Calculated properties

compound  system  functional  Bader charge of the reacting C atom at the transition state [e]
clean Ru(0001)  reaction Ru(chd)(CO)3 → Ru(chd)(CO)2* + CO* (Ru(chd)(CO)3 = tricarbonyl(1,3-cyclohexadiene)ruthenium) at a full inhibitor layer of aniline (bound by aniline → C6H6N* + ½ H2; 1.9 per nm²), less one molecule per cell,, 1.57 nm² of surface per supercell  r²SCAN+rVV10  0.54